First-principles data

## Ba3Y3ScSe8 (R-3m)
r²SCAN+rVV10 results
mean Bader basin volume V_Bader of Ba: 28.1 Å³
mean Bader basin volume V_Bader of Y: 15.7 Å³
mean Bader basin volume V_Bader of Sc: 11.6 Å³
mean Bader basin volume V_Bader of Se: 37.1 Å³

## Sr3MnAs3 (Pnma)
r²SCAN+rVV10 results
dNN(Mn–As): 2.55 Å
dNN(Sr–As): 3.03 Å

## Tl2ZnSnTe4 (I-42m)
r²SCAN+rVV10 results
electric field gradient Vzz at Sn: -0.31 ×10²¹ V/m²
quadrupole asymmetry parameter for tin: 0.00
electric field gradient Vzz at Te: 40.3 ×10²¹ V/m²
quadrupole asymmetry parameter for tellurium: 0.40

## LaCu2AlGe (P4/nmm)
r2SCAN results
ρλ along the worst axis: 19.4 ×10⁻¹⁶ Ω m²

## Cu3Te2S (Cmcm)
r2SCAN results
3p orbital population per S atom (occupied states): 5.0
occupied S 3p band centre relative to EF: -4.12 eV

## Cm2SeS (R-3m)
HSE06 results
calculated band gap: 0.00 eV

## Ti2MnSi3 (P63/mmc)
r2SCAN results
ΔHf: -0.56 eV per atom

## La6NiRh2 (P21/c)
r2SCAN results
ωp: 1.90 eV
rms Fermi velocity ⟨v_F²⟩^(1/2): 1.99 ×10⁵ m/s
λ × ρ0: 29.3 ×10⁻¹⁶ Ω m²
ωp,min: 1.88 eV
ωp,max: 1.95 eV
figure of merit ρλ along the optimal transport axis: 27.7 ×10⁻¹⁶ Ω m²

## Cu2InGaTe2Se2 (C2)
r²SCAN + spin-orbit coupling results
spin-orbit split-off energy: 0.34 eV
valence-band spin splitting: 0.00 meV
α (VB spin splitting): 0.33 eV Å
spin splitting ΔCB: 0.00 meV
SOC-induced spin-splitting parameter α (conduction band): 0.45 eV Å

## MgHF3 (P21/m)
r²SCAN+rVV10 shifted to the HSE06 gap results
real part of the refractive index at 589 nm with the electric field 18° off the a axis: 1.33
refractive index nb at 589 nm: 1.34
refractive index at 25° from [001] at a wavelength of 589 nm: 1.40

## Li2CeO3 (Cmmm)
r²SCAN shifted to the HSE06 gap results
static index of refraction (electronic only): 1.93
clamped-ion dielectric permittivity ε(∞): 3.73
RI at 589 nm: 1.98
birefringence in the long-wavelength limit: 0.204
birefringence value (Δn) at λ = 589 nm: 0.225
Abbe's number: 26

## LaY3P4 (Cmmm)
r2SCAN results
ε2^inter(0.5 eV): 0.68
ε2^inter(0.75 eV): 6.0
ε2^inter(1 eV): 9.6
ε2^inter(1.25 eV): 9.5
ε2^inter(1.5 eV): 9.6
ε2^inter(2 eV): 9.3